Simulation summary

Crystal	Symmetry	Method	Result
Co3TeO8	P1	r2SCAN+U	magnetization 0.10 T
SnPdRuSc	F-43m	r2SCAN meta-GGA	C<sub>abs</sub>/V of a small sphere in water (400–700 nm) 15 μm²/μm³; C<sub>abs</sub>/V of a small sphere in water (700–1350 nm) 7.8 μm²/μm³
VNb<sub>2</sub>Sb	P4<sub>2</sub>/mmc	r2SCAN meta-GGA	electric field gradient V<sub>zz</sub> at Nb -3.27 ×10²¹ V/m²; asymmetry parameter of the electric field gradient at Nb 0.72; abs(C<sub>Q</sub>) for Nb 25.3 MHz; highest Nb NQR frequency 4.03 MHz; electric field gradient V<sub>zz</sub> at V -1.77 ×10²¹ V/m²; asymmetry parameter of the electric field gradient at V 0.00
MnPdRhSe4	Cm	r2SCAN meta-GGA	average QTAIM atomic volume of Mn 11.5 Å3; average QTAIM atomic volume of Pd 16.1 Å3; average QTAIM atomic volume of Rh 15.6 Å3; average QTAIM atomic volume of Se 24.1 Å3
CrCaH<sub>5</sub>	Pnma	r2SCAN meta-GGA	magnetic moment 0.00 μB/atom
Sc3Mg2Al	P-3m1	r2SCAN meta-GGA	imaginary part of the interband dielectric function at 3 eV 10; imaginary part of the interband dielectric function at 5 eV 8.3
HgBiO<sub>2</sub>Cl	P2<sub>1</sub>/m	r2SCAN + SOC	spin splitting ΔE<sub>VB</sub> 0.00 meV; spin-splitting coefficient α<sub>VB</sub> 0.00 eV Å; conduction-band spin splitting 0.00 meV; conduction-band spin-splitting constant α 0.00 eV Å
CsCrCl<sub>3</sub> (cesium chromium trichloride)	C2/c	r2SCAN+U+rVV10	E<sub>form</sub> -1.80 eV per atom
CoFe<sub>5</sub>Sc<sub>2</sub>B<sub>2</sub>	P4/mbm	r2SCAN meta-GGA	3d orbital population per Sc atom (occupied states) 2.0; occupied Sc 3d band centre relative to E<sub>F</sub> -2.50 eV; 3d orbital population per Fe atom (occupied states) 6.8; occupied Fe 3d band centre relative to E<sub>F</sub> -2.79 eV; 3d orbital population per Co atom (occupied states) 7.7; occupied Co 3d band centre relative to E<sub>F</sub> -2.94 eV
CuCm<sub>4</sub>O<sub>7</sub>	C2/m	r2SCAN meta-GGA	calculated E<sub>g</sub> (with SOC) 0.78 eV
Lu<sub>2</sub>SrS<sub>4</sub>	Pnma	r2SCAN meta-GGA	r2SCAN E<sub>g</sub> w/o SOC 2.14 eV
HfIrCu	Cmcm	r2SCAN meta-GGA	ħω_p 4.17 eV; RMS Fermi velocity 4.27 ×10⁵ m/s; bulk resistivity × electron mean free path 13.8 ×10⁻¹⁶ Ω m²; minimum plasma frequency 3.80 eV; largest principal value of ω<sub>p</sub> 4.56 eV; ρλ product along the best axis 12.3 ×10⁻¹⁶ Ω m²